rhombohedral ordered PbS0.6Te0.4 (R-3m)
functional: PBEsol
unit-cell edge length a: 4.321 angstrom
unit-cell parameter c: 52.85 angstrom
theoretical density: 8.088 g/cm³
average nearest-neighbour interatomic distance: 3.032 angstrom
smallest interatomic separation: 2.962 angstrom

LaSi2NbO8 (I-4m2)
functional: PBEsol
atomic volume: 11.9 Å³/atom

rhombohedral YAlO3(11-20) surface (R-3c), t_film = 5.3 Å
functional: PBE
E_vac − E_VBM: 6.23 eV

zinc-blende InSb(1 1 0) surface, t_film = 14.1 Å
functional: HSE06
E_vac − E_VBM: 4.90 eV
experiment: ionisation energy = 4.77 eV (single crystal, (110) face, photoelectric threshold)

cubic MgO (Fm-3m), F-on-O substitution, site fraction 1/16
functional: PBEsol
unit-cell edge length a: 4.258 angstrom
⟨d_NN⟩ (dopant site, 6-fold coordination): 2.219 angstrom
volume change per atom: 3.459 %

Ta2AgCu3 (P3m1), neutral Ag-on-Ta antisite (next to 6 Cu and 6 Ta), 24-atom cell, from the pure elements
functional: PBEsol
formation energy E_f: 0.52 eV

monoclinic ordered In0.4Ga0.2Al0.4P (Cm)
functional: PBEsol
ΔE_f: -0.38 eV per atom

orthorhombic ordered Sn0.5Ge0.5Se0.5Te0.5 (Pmc21)
functional: GLLB-SC
hole effective mass (harmonic mean over directions): 0.309 mₑ

monoclinic In2AlAsSb2 (Cm), Ge-on-Al substitution, site fraction 1/5
functional: LDA
ΔE_sub: 1.16 eV

rhombohedral KBiTe2 (R-3m), P-on-Te substitution, 1-in-14 doping, with -0.8% equibiaxial strain parallel to (0001)
functional: PBE
remark: doubtful
total magnetic moment per cell: 0.964 Bohr magnetons

monoclinic ordered YAl2In0.5Ga0.5N4 (C2/m)
functional: r2SCAN
remark: doubtful: it includes the strain energy of another functional's geometry
ΔE_f: -1.07 eV per atom

rhombohedral InGaZnO4(11-20) surface (R3m), t_film = 6.6 Å
functional: HSE06+D3(BJ)
CBM depth below vacuum: 4.15 eV

Sn4Se3S5 (Cm)
functional: PBE+D3(BJ)
remark: doubtful
hole effective mass (harmonic mean over directions): 1.095 mₑ

HfO2 (P42/nmc), Ta substituting for Hf, under -2% of biaxial strain in the (001) plane, 1 in 8
functional: PBEsol
calculated max. energy gap near E_F: 3.922 eV
calculated occupied-unoccupied gap: 0.000 eV
experiment: undoped HfO2 (phase not stated): band gap = 5.6 eV

rhombohedral CdIn4As4S (R3m)
functional: HSE06
calculated minimum direct band gap: 0.250 eV

rhombohedral NiPt(11-20) surface (R-3m), t_film = 4.0 Å
functional: PBEsol
average nearest-neighbour interatomic distance: 2.482 angstrom
slab thickness between the outermost nuclei: 2.582 angstrom
smallest interatomic separation: 2.324 angstrom